WSiC<sub>2</sub> (space group #156)
functional: rev-vdW-DF2
near-Fermi-level density of states (DOS, window half-width ≈ 0.4 eV): 0.342 states/eV per atom

CoNi<sub>3</sub>Al<sub>4</sub> (space group #229)
functional: PBEsol
near-Fermi-level density of states (DOS, window half-width ≈ 0.4 eV): 0.521 states/eV per atom
degree of spin polarisation around E<sub>F</sub>: -10.58 %
arithmetic mean of the Voigt and Reuss shear moduli: 74.06 GPa
Hill Young's modulus E<sub>H</sub>: 194.7 GPa
largest on-site spin moment: 0.584 Bohr magnetons
mixing energy relative to CoAl and NiAl in the Pm-3m structure: 15.87 meV atom⁻¹

Sr3Ca3Hg4 (space group Amm2)
functional: r2SCAN
near-Fermi-level density of states (DOS, window half-width ≈ 0.4 eV): 0.770 states/eV per atom

Cu6AlSn (space group Pmm2)
functional: PBEsol
near-Fermi-level density of states (DOS, window half-width ≈ 0.4 eV): 0.286 states/eV per atom

HfZr5N6 (space group Pmmm)
functional: PBEsol
near-Fermi-level density of states (DOS, window half-width ≈ 0.4 eV): 0.307 states/eV per atom

ZrTi<sub>2</sub>N<sub>3</sub> (space group #71), Mn atom occupying a Ti lattice site, 25% Mn
functional: PBEsol
near-Fermi-level density of states (DOS, window half-width ≈ 0.4 eV): 0.469 states/eV per atom
degree of spin polarisation around E<sub>F</sub>: 21.26 %
total magnetic moment per cell: 4.142 Bohr magnetons
largest on-site spin moment: 3.582 Bohr magnetons

B2 TaMo
functional: SCAN
near-Fermi-level density of states (DOS, window half-width ≈ 0.4 eV): 0.634 states/eV per atom
directionally averaged bare plasma frequency: 8.316 eV
bulk resistivity × MFP, directional mean: 6.692 10⁻¹⁶ Ω m²

TiTaGe2Si2 (space group F222)
functional: LAK
near-Fermi-level density of states (DOS, window half-width ≈ 0.4 eV): 0.278 states/eV per atom

InBP2 (space group R3m)
functional: PBEsol
near-Fermi-level density of states (DOS, window half-width ≈ 0.4 eV): 0.116 states/eV per atom

CSi3 (space group P3m1), As substituting for Si (next to 1 C), 1 in 27
functional: LDA
near-Fermi-level density of states (DOS, window half-width ≈ 0.4 eV): 0.215 states/eV per atom

Si<sub>5</sub>C<sub>3</sub>Ge<sub>2</sub> (space group #8)
functional: PW91
near-Fermi-level density of states (DOS, window half-width ≈ 0.4 eV): 0.198 states/eV per atom

W4MoC5 (space group Cm)
functional: PBEsol
near-Fermi-level density of states (DOS, window half-width ≈ 0.4 eV): 0.175 states/eV per atom